Simulation summary

WC predicts that AlPdLi<sub>2</sub> in F-43m (remark: doubtful) has a density of states within about 0.4 eV of the Fermi energy of 0.377 states/eV per atom.
revTPSS predicts that Ni<sub>9</sub>Fe<sub>2</sub>Mn in P4/mmm has a density of states within about 0.4 eV of the Fermi energy of 0.705 states/eV per atom, a spin polarization ratio near the Fermi energy of -39.65 % and a maximum local spin moment of 3.384 Bohr magnetons.
r²SCAN gives TaNb<sub>4</sub>C<sub>2</sub>N<sub>3</sub> in Pm a density of states within about 0.4 eV of the Fermi energy of 0.441 states/eV per atom.
GGA-PBEsol gives Zr<sub>Ca</sub> in Be<sub>2</sub>CaGe<sub>2</sub> in P4/nmm (substitution level 1/8) a density of states within about 0.4 eV of the Fermi energy of 0.186 states/eV per atom.
r²SCAN gives Sb<sub>i</sub>[0] in BiPd<sub>2</sub>Sb in P-6m2 (32-atom simulation cell) a density of states within about 0.4 eV of the Fermi energy of 0.454 states/eV per atom.
GGA-PBEsol predicts that a neutral C vacancy in Ta3CN2 in R32 (24-atom cell) has a density of states within about 0.4 eV of the Fermi energy of 0.343 states/eV per atom.
GGA-PBEsol predicts that Va<sub>S</sub>[0] in a sheet of TaS<sub>2</sub> (36-atom simulation cell) has a density of states within about 0.4 eV of the Fermi energy of 0.333 states/eV per atom.
GGA-PBE gives SnNbBa<sub>2</sub>O<sub>6</sub> in P4/mmm (remark: doubtful) a density of states within about 0.4 eV of the Fermi energy of 0.142 states/eV per atom.
r²SCAN gives Ti<sub>Nb</sub> (site 3 of 5) in Nb<sub>5</sub>C<sub>2</sub>N<sub>3</sub> in Cm (substitution level 1/15) a density of states within about 0.4 eV of the Fermi energy of 0.470 states/eV per atom.
GGA-PBEsol gives ordered Hf<sub>0.25</sub>Zr<sub>0.75</sub>N in Cmmm a density of states within about 0.4 eV of the Fermi energy of 0.322 states/eV per atom.
LDA gives Ta<sub>Lu</sub> in fluorite-type LuH<sub>2</sub> in Fm-3m (substitution level 1/8) a density of states within about 0.4 eV of the Fermi energy of 0.213 states/eV per atom.
r²SCAN gives Ga<sub>As</sub>[0] in Ga<sub>3</sub>PAsSb in P3m1 (24-atom simulation cell) a density of states within about 0.4 eV of the Fermi energy of 0.199 states/eV per atom.
GGA-PBEsol predicts that Sr2Ni2SiGe in Pmm2 has a density of states within about 0.4 eV of the Fermi energy of 0.802 states/eV per atom.
GGA-PBEsol predicts that Ti<sub>Zr</sub> in C15 V<sub>2</sub>Zr in Fd-3m (x_Ti = 12.5%) (remark: doubtful) has a density of states within about 0.4 eV of the Fermi energy of 1.683 states/eV per atom.
r²SCAN predicts that Va<sub>W</sub>[0] in MoWGe<sub>2</sub>Si<sub>2</sub> in Cmmm (36-atom simulation cell) has a density of states within about 0.4 eV of the Fermi energy of 0.126 states/eV per atom.
rev-vdW-DF2 predicts that Al<sub>2</sub>TiZrSb<sub>2</sub> in F222 has a density of states within about 0.4 eV of the Fermi energy of 0.462 states/eV per atom, a Voigt–Reuss–Hill shear modulus of 57.51 GPa, an E<sub>Hill</sub> of 142.3 GPa and a Poisson's ratio (Hill) of 0.237.